Calculated properties

When orthorhombic YSBr (Pmmn) is calculated with r2SCAN+D4, the B0 is 22 GPa.
We ran DFT (r2SCAN) on the alpha-Hf(20-23) surface and found that its γ_surf is 2.1 J/m^2.
We ran G0W0@r2SCAN on MgCaSi2O6 diopside and found that its theoretical G₀W₀ gap is 8.52 eV.
When a S substitutional on In in ε-InSe is calculated with the study of a defect in DD-RSH-CAM (with r2SCAN+rVV10's lattice and size correction), the donor level below the CBM (DD-RSH-CAM) is 1.10 eV, the defect acceptor ionization energy EA − EV from DD-RSH-CAM is 0.37 eV and the DD-RSH-CAM depth of the defect's deepest level from the nearer band edge is 0.37 eV.
We ran r2SCAN+rVV10 on the monoclinic FePb15S48(001) surface (Cm) and found that its γ_surf is 0.3 J/m^2.
We ran DFT (r2SCAN) on trigonal Zn4MgO5 (P3m1) and found that its ρ_calc is 5.13 g/cc, its E_hull (compound itself excluded from the hull) is 22 meV/atom and its cohesive energy of the solid is 4.04 eV atom⁻¹.
We ran DFT (r2SCAN) on monoclinic Pd2La2Ge (C2/c) and found that its volume per atom is 23 Å3/atom.
When interstitial C in MgZn2Te3 (Cc) is calculated with r2SCAN+rVV10, the binding energy of a single interstitial C atom is -4.94 eV, the volume change on inserting one C atom is 8.3 Å³ and the net cell magnetic moment change ΔM for one added C atom is 0.00 μ_B.
We ran r2SCAN+rVV10 on tetragonal HeBa3In2O6 (I4/mmm) and found that its volume per atom is 16 Å3/atom.
When orthorhombic Zn2CuGd (Cmcm) is calculated with r2SCAN+rVV10, the volume per atom is 17 Å3/atom.
When the (10-14) surface of HgIn2Te (R-3m) is calculated with r2SCAN+rVV10, the γ_surf is 0.4 J/m^2.
When the (30-31) surface of BaPt3Cu2 (P6/mmm) is calculated with DFT (r2SCAN), the WF is 3.9 eV.